KSn<sub>2</sub>I<sub>5</sub> [I4/mcm, #140]; r²SCAN+rVV10; density-of-states mass of the electrons: 0.85 mₑ; electron mass in the lightest direction: 0.21 mₑ; electrons' distance to the next band at their edge: 0.64 eV; density-of-states mass of the holes: 4.80 mₑ; hole mass in the lightest direction: 1.42 mₑ; hole mass in the heaviest direction: 2.50 mₑ
HgNiBr4 [R-3m]; r²SCAN+rVV10; density-of-states mass of the electrons: 4.08 mₑ; electron mass in the lightest direction: 1.68 mₑ; electron mass in the heaviest direction: 9.92 mₑ; electrons' distance to the next band at their edge: 0.37 eV; density-of-states mass of the holes: 2.98 mₑ; hole mass in the lightest direction: 1.31 mₑ
Mo<sub>2</sub>Te<sub>3</sub>Se [P3m1, #156]; r²SCAN+rVV10; density-of-states mass of the electrons: 2.334 mₑ; electron mass in the lightest direction: 0.584 mₑ; electron mass in the heaviest direction: 11.365 mₑ; electrons' distance to the next band at their edge: 0.47 eV; density-of-states mass of the holes: 1.94 mₑ; hole mass in the lightest direction: 1.088 mₑ
PbBi<sub>2</sub>S<sub>4</sub> [Imma, #74]; r²SCAN+rVV10; density-of-states mass of the electrons: 0.17 mₑ; electron mass in the lightest direction: 0.10 mₑ; electron mass in the heaviest direction: 0.45 mₑ; electrons' distance to the next band at their edge: 0.19 eV; density-of-states mass of the holes: 0.11 mₑ; hole mass in the lightest direction: 0.09 mₑ
Mn<sub>2</sub>I<sub>3</sub>Br [P3m1, #156]; r²SCAN+rVV10; density-of-states mass of the electrons: 4.12 mₑ; electron mass in the lightest direction: 0.90 mₑ; electrons' distance to the next band at their edge: 0.93 eV; density-of-states mass of the holes: 2.33 mₑ; hole mass in the lightest direction: 1.09 mₑ; holes' distance to the next band at their edge: 0.00 eV
LuCrSe3 [R3c]; r²SCAN+rVV10; density-of-states mass of the electrons: 2.13 mₑ; electron mass in the lightest direction: 0.82 mₑ; electron mass in the heaviest direction: 0.95 mₑ; electrons' distance to the next band at their edge: 0.64 eV; density-of-states mass of the holes: 0.30 mₑ; hole mass in the lightest direction: 0.37 mₑ
GaSi<sub>2</sub>P [Pmm2, #25]; r²SCAN; density-of-states mass of the electrons: 0.81 mₑ; electron mass in the lightest direction: 0.28 mₑ; electron mass in the heaviest direction: 0.63 mₑ; electrons' distance to the next band at their edge: 0.55 eV; density-of-states mass of the holes: 0.88 mₑ; hole mass in the lightest direction: 0.28 mₑ
Si<sub>17</sub>N<sub>21</sub> [C2/m, #12]; r²SCAN; density-of-states mass of the electrons: 1.09 mₑ; electron mass in the lightest direction: 0.46 mₑ; electrons' distance to the next band at their edge: 0.03 eV; density-of-states mass of the holes: 1.77 mₑ; hole mass in the lightest direction: 0.31 mₑ; holes' distance to the next band at their edge: 0.47 eV